TiSi2 (titanium disilicide) in Fddd, calcium diffusing by the vacancy mechanism, Si-substitutional, in a pair with V_Si, axes chosen so that c > b > a, rich limits at Δμi = 0 or zero vacancy formation energy, whichever is reached first, without other compounds; optB86b-vdW on r²SCAN geometries (remark: the same calculation in r2SCAN missed its lab check; diffusion in real samples may be far faster); Ea for diffusion, equilibrium cv, Ti-rich 2.05 eV; Ea for diffusion, equilibrium cv, Si-rich 2.88 eV